Calculated properties

## SiO$_2$/Si(001) interface, Si dangling bond (backed by three Si, a model of the Pb1 centre) near the interface, 0.6 Å into the Si from interface 2, total charge 0, reaction: Si-H + H2O → Si-OH + H2
r2SCAN results
remark: one path at one site in one model; the products have a lower arrangement; not checked against measurements
reverse barrier: 1.55 eV
E$_{FS}$ − E$_{IS}$: -0.04 eV

## bare Cu(111) surface, ordered monolayer of the carboxylic acid C12H24O2 (R-COOH → RCOO* + ½ H2, R = undecyl), grafting density 3.64 molecules/nm², 1 per simulation cell
BEEF-vdW on rev-vdW-DF2 geometries results
remark: not checked against measurements
reaction energy per molecule relative to the uncoated surface and gas-phase molecules (negative = favorable): -1.15 eV
Φ$_{bare}$: 4.99 eV

## the gas-phase dissociation BuPO3H2⁺ (rearranged) → CH3CH2CH2CH2P(O)OH + OH⁺, parent molecule: butylphosphonic acid
ωB97M-V//ωB97X-D3(BJ) results
remark: not checked against measurements
energy of dissociation at 0 K: 9.56 eV

## C in Fd$\bar{3}$m
RPBE results
length of lattice vector a: 3.588 angstrom
experiment: a = 3.567 Å (diamond, 298 K, recovered after high-pressure laser heating, powder XRD)

## borosilicate glass with four B to 15 Si (modelled as Si30B8O72), one H2 molecule, at one cell's lowest site, centred 2.86 Å from the nearest atom of the undisturbed glass, closest contact H to O 2.61 Å, at rest
r2SCAN+rVV10 results
remark: the glass is a bond-switching model
maximum guest harmonic frequency in the frozen-host approximation: 4360 cm^-1
2nd highest guest harmonic frequency in the frozen-host approximation: 360 cm^-1
3rd highest guest harmonic frequency in the frozen-host approximation: 270 cm^-1
4th highest harmonic eigenfrequency of the guest with the glass immobilised: 240 cm^-1
5th highest harmonic eigenfrequency of the guest with the glass immobilised: 150 cm^-1

## magnesium- and zirconium-codoped wurtzite Al$_{0.75}$Sc$_{0.25}$N, with 2.08% and 2.08% of cation sites occupied, respectively, relaxed lattice parameters and positions (zero stress), one Al$_{34}$Sc$_{12}$ZrMgN$_{48}$ SQS, no configurational averaging
r2SCAN+rVV10 results
piezoelectrically stiffened longitudinal sound velocity along the c axis: 9.19 km s⁻¹

## diamond cubic Si in Fd$\bar{3}$m, interstitial As ($\mathrm{As_{i}}$), lowest-energy configuration for each charge state
r2SCAN results
Ω$_{rel}$ at q = 0: 19.7 Å³
lower bound over defect orientations of the formation energy change per unit tensile biaxial strain in the (001) plane, defect charge 0: -151 meV/%
maximum dE_f/dε over defect orientations for biaxial tensile strain in the (001) plane, charge state 0: -150 meV/%
strain sensitivity of the defect formation energy under [110] uniaxial tensile stress, signed minimum over orientations (q = 0): -159 meV/%
strain sensitivity of the defect formation energy under [110] uniaxial tensile stress, signed maximum over orientations (q = 0): 17 meV/%

## ferroelectric LiTaO$_3$ in R3c, interstitial Cl ($\mathrm{Cl_{i}}$)
DD-RSH-CAM results
remark: the guest may have taken a host atom's site
nearest-neighbour distance d$_{NN}$ of Cl (neighbour: O), charge +3: 1.57 angstrom
nearest-neighbour distance d$_{NN}$ of Cl (neighbour: O), charge +1: 1.64 angstrom

## amorphous InGaZnO4 (cooled at 3 K/ps), O atom (bonded to 2 In and 1 Ga at 1.83 to 2.18 Å), defect-free, quenched sample 3
HSE06 on r2SCAN geometries results
remark: such values missed their lab check; a learned potential made the glass
electric quadrupole coupling constant C_Q of the O-17 nucleus: 4.92 MHz

## H$_3$O⁺-assisted cleavage of the Si–O bond by HF in water for the Si(OH)F$_2$-OSi(OH)$_3$ cluster model of SiO$_2$, 1 M pre-complexed etchant, +3 explicit H2O, associative route, alternative to the lowest route found
PBE0-D3(BJ)/SMD//B3LYP-D4 results
remark: this method missed its lab check
maximum Gibbs energy rise from the reactants or any minimum to a later transition state at 25 °C: 48.4 kJ mol⁻¹

## 5-layer stack of MoS2 in AbA BcB CbC BaB AcA stacking, stacking written from the bottom layer up, anion sites capitalized
rev-vdW-DF2 results
remark: not checked against measurements
interlayer distance between the facing atomic planes of layers 1 and 2 from the bottom: 3.018 angstrom
interlayer distance between the facing atomic planes of layers 2 and 3 from the bottom: 3.041 angstrom
interlayer distance between the facing atomic planes of layers 3 and 4 from the bottom: 3.018 angstrom
interlayer distance between the facing atomic planes of layers 4 and 5 from the bottom: 3.018 angstrom

## amorphous In2O3, In atom (bonded to 5 O; to 6 O without the defect; 2.70 Å from the defect) at an O vacancy holding two H (charge 0; as two H on metals; the missing O was bonded to 4 In; nearest metals In at 2.1 Å, In at 2.4 Å, In at 2.7 Å, In at 2.8 Å and In at 3.5 Å)
LAK on r2SCAN geometries results
remark: such values missed their lab check, which had only other elements; a learned potential made the glass; includes a lasting rearrangement of the glass
QCC C_Q for In-115: 203 MHz

## gas-phase dissociative ionization e⁻ + GeMe(OMe)2 → Ge(OMe)2⁺ (rearranged) + CH3 + 2 e⁻
PBE0-D3(BJ)//ωB97X-D3(BJ) results
remark: not checked against measurements
thermochemical threshold E$_{th}$(0 K): 9.85 eV

## adsorbate-free anatase TiO$_2$(101), ordered monolayer of the carboxylic acid C3H6O2 (R-COOH → RCOO* + H*, R = ethyl, H* on a surface anion), grafting density 2.58 molecules/nm², 1 per simulation cell
r2SCAN+rVV10 on rev-vdW-DF2 geometries results
remark: this kind of calculation missed its lab check; such changes were mostly too negative
change in work function after coating, taken as the vacuum-level step with band bending neglected: -1.56 eV

## TMCS adsorbed on a bare Cu$_2$O(111) surface, coverage 0.81 per nm², reacted: split into SiC3H9 (on Cu and O) and Cl (on Cu), 1 Si-Cl bond opened
rev-vdW-DF2//r2SCAN+rVV10 results
remark: not checked against measurements; other products may be lower
reactive adsorption energy relative to the gas-phase molecule (negative = exothermic): -1.64 eV

## TaRuSi in Ima2, after r2SCAN structural relaxation, unit cell with c < a < b
HSE06 + Boltzmann transport with a constant mean free path results
remark: the same calculation in r2SCAN missed its lab check; so anisotropic that a polycrystal's value can lie far from the mean
apparent carrier concentration from the magnitude of the mean Hall coefficient at 295 K: 0.811 ×10²² cm⁻³
295 K Hall mobility per nm of MFP: 2.71 cm²/Vs

## a-HfO$_2$ with an OH site density of 6.7 sites/nm², reaction OH* + HCOOH → O2CH* + H2O, 1.19 nm² periodic slab, gas held at 10 Pa
transition-state theory on rev-vdW-DF2//r2SCAN+rVV10 results
remark: not checked against measurements; an upper limit; one patch of a glass that a learned potential made
Arrhenius activation energy for desorption of the gaseous product at 250 °C: 0.92 eV
log10 of the desorption rate constant of the gaseous product in s⁻¹ at 250 °C: 8.1

## a-GeS$_2$, reaction S-S + HF → S-F + H-S of one molecule with one S-S bond, mean value for 3 representative bonds
r2SCAN on r2SCAN+rVV10 geometries results
remark: barely checked against measurements; a learned potential made the glass; probably about 0.2 eV too low, to judge by coupled cluster on molecules; many such bonds gave no path; at some sites a higher saddle may lie on the way
E(TS) − E(free molecule) − E(empty glass): 2.36 eV
activation energy E$_a$ from the lowest-energy pre-reaction state at the bond: 2.60 eV

## amorphous Ga-Zn oxide (Ga:Zn = 5:1), O atom (bonded to 2 Ga and 1 Zn at 1.81 to 2.01 Å), defect-free, quenched sample 2
HSE06 on r2SCAN geometries results
remark: such values missed their lab check; a learned potential made the glass
electric quadrupole coupling constant C_Q of the O-17 nucleus: 4.61 MHz

## bare AlN(10-10), surface N atom (bonded to H and 3 Al; level with the adsorbate-free surface's top heavy atom; one of 2 alike) beside reacted H2O2 (split into O2 (on Al) and 2 × H (on N)), coverage 1.08 per nm²
HSE06 ΔSCF on r2SCAN+rVV10 geometries results
remark: its lab check passed, but had no case like this; other products may be lower
N 1s XPS binding energy referred to the vacuum level of the surface before adsorption and calibrated to a single measured peak: 402.22 eV
N 1s BE shift from the substrate signal: 1.10 eV

## reaction RuCp2(g) + 25/2 O2(g) → Ru(s) + 10 CO2(g) + 5 H2O(g)
RPBE//rev-vdW-DF2 results
remark: this method missed its lab check, putting depositions too far uphill
reaction energy (electronic): -51.83 eV
Δ$_r$G at 200 °C, p$_i$ = 1 bar for every gas: -52.28 eV
Δ$_r$G at 300 °C, p$_i$ = 1 bar for every gas: -52.45 eV
Δ$_r$G at 400 °C, p$_i$ = 1 bar for every gas: -52.64 eV

## adsorbed SiOC(CF$_3$)(CHC(CF$_3$)(O)) on Rh(211)
optB88-vdW//rev-vdW-DF2 results
remark: the same calculation in rev-vdW-DF2 missed its lab check
formation energy referenced to gas-phase H$_2$O, CH$_4$, SiH$_4$, HF and H$_2$: 5.07 eV

## the gas-phase dissociative ionization e⁻ + AlCl2(NEt2) → AlCl(NEt2) + Cl⁺ + 2 e⁻
ωB97M-V//ωB97X-D3(BJ) results
remark: not checked against measurements
thermochemical threshold E$_{th}$(0 K): 18.19 eV

## bulk SiGe (F-43m) in which P substitutes for 6.25% of the Ge (N_P = 1.5×10²¹ cm⁻³), ordered alloy, periodic dopants in charge state q = 0, undoped lattice parameters from r2SCAN, w/o SOC
TASK on r2SCAN geometries results
remark: not checked against measurements
electron–dopant coupling strength (RMS matrix element × cell volume, Δk = 1.13 Å⁻¹, 0.07 eV from the CB edge): 7 eV Å³

## gas-phase ion-pair formation e⁻ + TeCl(SMe) → Te(SMe)⁺ + Cl⁻ + e⁻
B2GP-PLYP-D3(BJ)//ωB97X-D3(BJ) results
remark: not checked against measurements; a ground state's spin is unsure
thermochemical threshold E$_{th}$(0 K): 7.16 eV

## Ti(HI)NI$_2$* → TiNI$_2$* + HI* on N/Ti-terminated TiN(100)
optB88-vdW//rev-vdW-DF2 results
remark: the same calculation in rev-vdW-DF2 missed its lab check; a bond is so stretched that an adsorbate may be little more than its pieces
E$_a$ from the adsorbed reactant: 0.21 eV

## Si–O bond rupture in Si(OH)$_2$F-OH on reaction with HF in aqueous medium, 3 additional explicit water molecules, 1 M etchant, associative mechanism
B3LYP-D4/C-PCM results
remark: this method missed its lab check
free-energy increase ΔG at 25 °C between the two states identified by ωB97M-V as setting the barrier: 39.5 kJ mol⁻¹

## H interstitial in amorphous In-Zn-O (In:Zn = 2:1)
r2SCAN + transition-state theory results
remark: a learned potential made the glass; the activation energy is too high, to judge by measurements
std. dev. over samples of the defect's diffusion activation energy, q = +1, 100–400 °C: 0.17 eV

## gaseous Si(CF3)F2⁺, singlet, cation of: difluoro(trifluoromethyl)silicon
ωB97X-D3(BJ) results
distance between the silicon and carbon atoms: 1.968 angstrom
central atom–ligand distance d(Si–F): 1.533 angstrom
minimum bond angle θ(C–Si–F): 121 degrees
widest angle at silicon between Si–C and Si–F bonds: 122 degrees
fluorine–silicon–fluorine angle: 118 degrees

## single ruthenium adatom on Mo(110) whose surface layer is a quarter Cu
transition-state theory on r2SCAN+rVV10 results
remark: not checked against measurements; the added element's arrangement is assumed
hopping rate per path in the easiest direction at 25 °C: 5.6e-05 s⁻¹
hopping rate per path in the easiest direction at 100 °C: 0.12 s⁻¹
hopping rate per path in the easiest direction at 250 °C: 690 s⁻¹
hopping rate per path in the easiest direction at 400 °C: 86000 s⁻¹

## gas-phase dissociative electron attachment e⁻ + AlMe3(SMe2) → AlMe2(SMe2) + CH3⁻
PBE0-D3(BJ)//ωB97X-D3(BJ) results
remark: not checked against measurements
thermochemical threshold E$_{th}$(0 K): 3.51 eV

## [GaF$_5$]2- (solvent: water), triangular bipyramid, multiplicity 1
ωB97M-V/SMD//B3LYP-D4 with no outer waters results
minimum gallium–fluorine Wiberg bond index: 0.47
maximum Ga–F Wiberg bond index: 0.51